Simulation summary

amorphous InGaZnO_x (In/Ga/Zn molar ratio 2/2/1), 28 Ga atoms, quenched sample no. 8, free of defects by r2SCAN (remark: not checked against measurements; a learned potential made the glass) => standard deviation over atoms of the initial-state Ga 1s shift 0.21 eV, lowest initial-state Ga 1s binding-energy shift (relative to their mean) -0.45 eV, highest initial-state Ga 1s binding-energy shift (relative to their mean) 0.42 eV
amorphous InGaZnO_x (In/Ga/Zn molar ratio 2/1/1), O atom (bonded to 3 Ga and 1 Zn; to 2 Ga and 1 Zn without the defect; 2.69 Å from the defect) at an O vacancy holding two H (charge +2; as one H on metal and a hydroxyl; the missing O was bonded to 1 In, 1 Ga and 2 Zn; nearest metals In at 1.8 Å, Zn at 2.0 Å, Zn at 2.2 Å, Ga at 2.4 Å and Zn at 3.6 Å) by r2SCAN (remark: such values missed their lab check; a learned potential made the glass) => quadrupole coupling C_Q of ¹⁷O 3.88 MHz, field-gradient asymmetry η 0.70
the gas-phase dissociative ionization e⁻ + GeHF → GeF⁺ + H + 2 e⁻ by ωB97M-V//ωB97X-D3(BJ) (remark: not checked against measurements) => thermochemical threshold energy at 0 K 10.23 eV
Al(CH3)2Cl* on Al-terminated Al3Ta(110) by detailed balance with unit sticking on rev-vdW-DF2 (remark: this method missed its lab check on binding energies) => log10 of the desorption rate constant in s⁻¹ (200 °C) 2.6, log10 of the desorption rate constant in s⁻¹ (300 °C) 5.2, log10 of the desorption rate constant in s⁻¹ (400 °C) 7.1
reaction Mo(C6H6)2(g) + 6 O2(g) → Mo(s) + C6H6(g) + 6 CO2(g) + 3 H2(g) by CCSD(T) with measured sublimation enthalpies => reaction enthalpy at 298 K -27.11 eV
clean Au(111), ordered monolayer of the phosphonic acid C8H19O3P (R-PO(OH)2 → RPO3H* + ½ H2, R = octyl), Γ = 4.58 molecules nm⁻², 1/cell by rev-vdW-DF2 (remark: not checked against measurements; without the herringbone reconstruction) => reaction energy per molecule (from the uncoated surface and the gas, negative if favourable) -1.04 eV, reaction energy per area (from the uncoated surface and the gas, negative if favourable) -4.7 eV/nm², work function of the uncoated surface 5.44 eV
a-HfO2/a-InGa3Zn2O8 interface with a nearby oxygen vacancy, site in the amorphous InGa3Zn2O8 film, 5.0 Å off interface 1, bonds to 2 gallium and 1 zinc by HSE06 (remark: one site in one model; one charge is only metastable; the glass itself may hold the carrier; includes a wider rearrangement of the stack; a lower structure may be missing; this method missed its lab check) => transition level above valence band of amorphous InGa3Zn2O8 (+2/0) 3.56 eV, transition level below conduction band of amorphous InGa3Zn2O8 (+2/0) -0.69 eV, transition level above valence band of amorphous HfO2 (+2/0) 3.15 eV, transition level below conduction band of amorphous HfO2 (+2/0) 2.41 eV
monoclinic Ga2O3, C substituting for O, 3-fold Ga-coordinated O site, mean distance 1.91 Å, total magnetic moment 0 μB for q = +4 and 1 μB for q = +3, metastable configuration for q = +4 by DD-r2SCAN (remark: it has rearranged away from the named sites; one charge is never the lowest (negative U); an unsure charge correction; such values missed their lab check) => emission width at 0 K (electron capture at charge +4) 0.56 eV
free-standing (100) slab of polar orthorhombic (Pca21) ZrO2 with 6 cation layers, polar c axis, 1 × (3 O → 2 N) per 26 Å² cell on each surface by PBEsol on r2SCAN+rVV10 geometries (remark: not checked against measurements) => surface energy (mean of both faces, relative to the crystal and free NH3 and H2O at 0 K) 4.72 J/m², energy relative to the bulk monoclinic (P21/c) phase and free NH3 and H2O at 0 K 1315.2 meV per cation, energy of the crystal that it was cut from relative to the bulk monoclinic (P21/c) phase 52.3 meV per cation, energy change from the bare film (per 3 O replaced by 2 N, taking up NH3 and giving off H2O, negative if favorable) 5.238 eV, magnitude of the difference between its faces' vacuum levels 0.04 eV
isolated neutral Co–Tl atom pair, lowest electronic state found, head-on collision, vs. center-of-mass energy by scalar-relativistic MP2 (remark: not checked against measurements; lacks spin-orbit coupling, which matters here; less sure, as one determinant describes the pair poorly; far from CCSD(T), as second order isn't enough) => distance of closest approach (at 30 eV) 1.409 Å
diamond (C), Si-N pair (Si_C–N_C), most stable configuration of each charge state by DD-r2SCAN => lowest principal value of the elastic dipole (positive if it expands the crystal) (charge -1, Fermi level at the valence band top) 7.5 eV, middle principal value of the elastic dipole (positive if it expands the crystal) (charge -1, Fermi level at the valence band top) 25.5 eV, highest principal value of the elastic dipole (positive if it expands the crystal) (charge -1, Fermi level at the valence band top) 59.2 eV
hexafluorobutadiene adsorbed on bare AlN(10-10), coverage 1.08 per nm², reacted: split into 3 × F (on Al) and C4F3 (on Al and N), 3 C-F bonds opened by RPBE-D3//r2SCAN+rVV10 (remark: not checked against measurements; other products may be lower) => reactive adsorption energy from the gas (negative if exothermic) -8.93 eV
Si-doped monoclinic HfO2 (P21/c) with 6.25% of cation sites substituted, film constrained in plane to the (111) net of the polar phase, biaxially strained by -2%, own lowest-energy orientation, alloy modeled by one Hf30Si2O64 SQS by r2SCAN (remark: not checked against measurements; the monoclinic phase is strongly distorted) => mean static permittivity (at fixed strain) 20.7, static permittivity normal to the film (at fixed strain, with its long axis at about 55° to the film's normal, its twofold axis at about 55° to the film's normal and the normal within its acute angle) 19.3, mean optical permittivity 4.47, lowest principal static permittivity (at fixed strain) 14.9, middle principal static permittivity (at fixed strain) 20.6, highest principal static permittivity (at fixed strain) 26.8
Cu atom inserted into amorphous Nb2O5, EF at midgap by HSE06 on r2SCAN geometries (remark: not checked against measurements; a learned potential made the glass) => most stable charge state 2 e
monoclinic HfO2, interstitial Mg atom by r2SCAN => distance from the Mg atom to its nearest neighbour, O (charge +1) 1.92 Å
hydroxylated α-Al2O3(0001), with 15.3 bridging OH per nm², surface O atom (bonded to 2 Al, and to Hf of the adsorbate; level with the adsorbate-free surface's top heavy atom) beside the adsorbed product of the step O-H* + Hf(OMe)4 → O-Hf(OMe)3* + MeOH, coverage 0.73 per nm² by r2SCAN+rVV10 (remark: the product may have lower forms) => shortest bond length O-Al 1.79 Å, longest bond length O-Al 1.88 Å, bond length O-Hf (to the adsorbate) 2.01 Å
H-covered 4H-SiC(11-20), reaction SiH3(g) + H* → SiH4(g) (abstraction by a radical) at a surface Si atom, 1.07 nm² cell by HSE06-D3(BJ)//r2SCAN+rVV10 (remark: not checked against measurements) => adsorption energy before reaction (negative if bound) -0.30 eV, reaction energy (from the separated reactants to the separated products) -0.05 eV, reaction energy (from the separated reactants to the adsorbed products, before desorption) -0.30 eV, desorption energy of the gaseous product 0.26 eV
bare Ru(0001), dicarbonyl(cyclopentadienyl)(ethyl)ruthenium adsorbed on a full inhibitor layer of acetic acid (bound by AcOH → C2H3O2* + ½ H2; 7.6 per nm²), 1.57 nm² cell, gas at 10 Pa by transition-state theory on r2SCAN+rVV10 (remark: not checked against measurements; with estimated vibrations) => log10 of the equilibrium fractional coverage by the intact molecule, ignoring reactions (250 °C) -10.1
wurtzite AlN with Nd on 33.3% of the cation sites, stress-free, one quasi-random Al32Nd16N48 cell by PBEsol (remark: the same calculation in r2SCAN+rVV10 missed its lab check) => optical permittivity perpendicular to c 6.39, optical permittivity along c 6.36
interstitial H in amorphous In-Zn oxide (In:Zn = 2:1) by HISS (remark: a learned potential made the glass; not checked against measurements; in r2SCAN it would probably ionise first at some sites; a larger cell would probably lower r2SCAN's barrier at some sites) => standard deviation over sites of the lowest single-hop barrier (charge -1, H moves among the metals) 0.50 eV
porous OSG (SiCOH) with CH3/Si = 2/3 (Si27C18O45H54 cell), reaction Si-O + H2O → Si-OH + H-O of one molecule with one Si-O bond, one typical bond, r = 1.63 Å, θ(Si–O–Si) = 134°, nearest neighbors of attacked Si: 3 O and 1 C, of leaving O: 2 Si by transition-state theory on r2SCAN+rVV10 (remark: not checked against measurements; the glass is a bond-switching model; may be several orders of magnitude too high; no tunnelling or back reaction) => log10 of the rate constant in s⁻¹ (once the molecule is beside the bond, 25 °C) -15.8, log10 of the rate per bond in s⁻¹ (in equilibrium with the gas at 1 bar, 25 °C) -16.7
SiH3SiH2SiH2 adsorbed on Si-terminated NiSi2(111) by optB88-vdW//rev-vdW-DF2 (remark: the same calculation in rev-vdW-DF2 missed its lab check; some starts fell apart, so it may be short-lived) => formation energy (against SiH4(g) and H2(g)) -0.84 eV
methylated amorphous SiO2 (a model of SiOCH), with 2.8 Si-CH3 and 1.4 OH per nm², reaction O-H* + SiCl4 → O-SiCl3* + HCl, 1.45 nm² cell, gas at 10 Pa by transition-state theory on r2SCAN+rVV10 (remark: this method missed its lab check on sticking probabilities; one patch of a glass that a learned potential made; the slab may have a lower form) => Arrhenius activation energy of the reaction from the adsorbed state (250 °C) 0.96 eV, log10 of the prefactor of the reaction from the adsorbed state in s⁻¹ (250 °C) 11.3, log10 of the rate constant of the reaction from the adsorbed state in s⁻¹ (250 °C) 2.1, log10 of the reverse rate constant in s⁻¹ (250 °C) -2.3, log10 of the reaction probability per collision (250 °C) -10.2
the gas-phase dissociative electron attachment e⁻ + GeMe3(tBu) → GeMe3⁻ + tBu by r2SCAN-D4//ωB97X-D3(BJ) (remark: not checked against measurements) => thermochemical threshold energy at 0 K 1.60 eV
non-crystalline InGaZnO4 formed by cooling at 3 kelvin per picosecond, Ga atom (bonded to 4 O; 3.76 Å from the defect) at an O vacancy (charge 0; the missing O was bonded to 1 In and 2 Ga; nearest metals Ga at 1.7 Å, In at 1.9 Å, Ga at 2.4 Å, In at 3.3 Å and Ga at 3.4 Å) by HSE06 on r2SCAN geometries (remark: such values missed their lab check; a learned potential made the glass) => quadrupole coupling C_Q of ⁷¹Ga -20.1 MHz
aqueous reaction CH3C(O)OOH + H13FSi9 (SMILES F[Si]12[SiH2][SiH]3[SiH2][SiH]([SiH2][SiH]1[SiH2]3)[SiH2]2) → CH3COOH + H13FOSi9 (SMILES F[Si]12O[SiH2][SiH]3[SiH2][SiH]([SiH2][SiH]1[SiH2]3)[SiH2]2), 1 M undissociated species in pure water, implicit solvent only by LC-ωPBE-D3(BJ)/SMD//B3LYP-D4 (remark: checked against only a few measurements) => Gibbs energy of reaction at 25 °C -503.0 kJ/mol
gas-phase reaction Al(CH2CHCH2)Cl2 → AlHCl2 + CH2CCH2 by rev-vdW-DF2//PBE0-D3(BJ) (remark: the same calculation in ωB97M-V missed its lab check on main-group barriers; a bond opens before this saddle, over an unknown barrier) => activation enthalpy at 298 K (one step) 166.4 kJ/mol
gas-phase DEA reaction RuF2(CO)4 + e⁻ → RuF(CO)4 + F⁻ by PBE0-D3(BJ)//ωB97X-D3(BJ) (remark: not checked against measurements) => thermochemical threshold energy at 0 K 0.53 eV
TaI5···N2H4 precursor complex on the gas-phase protolysis pathway to Ta(NH2NH)I4 + HI, S = 0 by ωB97X-D3(BJ) => Ta-I distance (bond that the reaction breaks) 2.70 Å, Ta-I Mayer bond order (bond that the reaction breaks) 1.09, H-N distance (bond that the reaction breaks) 1.01 Å, H-N Mayer bond order (bond that the reaction breaks) 0.92, Ta-N distance (bond that the reaction forms) 2.26 Å, Ta-N Mayer bond order (bond that the reaction forms) 0.95
interstitial H in amorphous In-Ga-Zn oxide (In:Ga:Zn = 2:3:1), 174-atom sample no. 1 by r2SCAN + transition-state theory (remark: a learned potential made the glass; the activation energy is too high, to judge by measurements) => log10 of the defect's diffusivity in cm²/s (charge +1, at 100 °C) -17.8, log10 of the defect's diffusivity in cm²/s (charge +1, at 200 °C) -14.1, log10 of the defect's diffusivity in cm²/s (charge +1, at 300 °C) -11.8, log10 of the defect's diffusivity in cm²/s (charge +1, at 400 °C) -10.2
tetragonal (P42/nmc) HfO2 with Si on 6.25% of the cation sites and uncompensated vacancies on 3.12% of the O sites, stress-free, one quasi-random Hf30Si2O62 cell by r2SCAN+rVV10 (remark: this method missed its lab check; the tetragonal cell is distorted, and is tetragonal only on average; the cell is held, and may deform if free; functionals disagree widely) => mean static permittivity (at fixed strain) 76.6, lowest principal static permittivity (at fixed strain) 19.5, middle principal static permittivity (at fixed strain) 56.7, highest principal static permittivity (at fixed strain) 153.7
amorphous ternary oxide containing indium and gallium in a mole ratio of 1 to 2, Ga atom (bonded to 5 O; 3.89 Å from the defect) at interstitial H (charge -1; as H on metal; nearest metals Ga at 1.5 Å, Ga at 2.2 Å, Ga at 2.8 Å, Ga at 3.1 Å and Ga at 3.7 Å) by r2SCAN (remark: not checked against measurements; a learned potential made the glass; usually not the lowest form at this charge; includes a lasting rearrangement of the glass; without the cell's charged background, about 0.2 eV higher per unit of positive charge; with the core hole its sign may differ) => initial-state Ga 1s binding-energy shift (relative to its element's mean in the defect-free film) -0.20 eV, initial-state Ga 1s binding-energy shift (relative to the same atom without the defect) -0.03 eV